Simulation summary

Crystal & Symmetry & System & Functional & Work function φ [eV] \\
\hline
Sn3Te & P4/mmm & (110) surface, 9.2 Å film & DFT (LDA) & 4.31 \\
NbW intermetallic & Cmmm, orthorhombic & (010) surface plane, film thickness 11.3 Å & LDA+SOC & 4.84 \\
MoAs2 & C2/m & (010) surface, 8.2 Å film & DFT (LDA) & 4.72 \\
Ta$_{5}$Fe intermetallic & P4/mmm, tetragonal & (110) surface plane, film thickness 9.0 Å & DFT-PBEsol & 4.69 \\
MoRu$_{2}$Co intermetallic & P-6m2, hexagonal & (11-20) surface plane, film thickness 5.4 Å & DFT-r2SCAN & 4.31 \\
ScHfCu intermetallic & I4mm, tetragonal & (110) surface plane, film thickness 11.1 Å & DFT-PBEsol & 3.51 \\
TaNbNi intermetallic & Fmmm, orthorhombic & (110) surface plane, film thickness 4.2 Å & DFT-r2SCAN & 4.05 \\
Nb5Se4 & I4/m & (110) surface, 7.0 Å film & HSE03 & 3.60 \\